Calculated properties

With harmonic transition-state theory on rev-vdW-DF2, we obtain for the *Si(CH₃)₃(OC(CH₃)(CHC(CH₃)(O))) → *acac + *Si(CH₃)₃ step on molybdenum (110) (acac: acetylacetonate) (remark: this method missed its lab check on barriers; it probably has a faster way to split) a log10 of the forward rate constant in s⁻¹ (200 °C) of 5.4, a log10 of the forward rate constant in s⁻¹ (300 °C) of 6.6, a log10 of the forward rate constant in s⁻¹ (400 °C) of 7.4, a log10 of the backward rate constant in s⁻¹ (300 °C, per site at unit coverages) of 0.8 and a log10 of the reaction probability per collision from the gas (300 °C) of 0.0. Calculations on the reaction HCHO* → CH2* + O* on Ru(10-15) with harmonic transition-state theory on optB88-vdW//rev-vdW-DF2 (remark: the same calculation in rev-vdW-DF2 missed its lab check on barriers) yield a log10 of the forward rate constant in s⁻¹ (200 °C) of 4.9, a log10 of the forward rate constant in s⁻¹ (300 °C) of 6.3, a log10 of the forward rate constant in s⁻¹ (400 °C) of 7.2, a log10 of the backward rate constant in s⁻¹ (300 °C, per site at unit coverages) of -1.5 and a log10 of the reaction probability per collision from the gas (300 °C) of 0.0.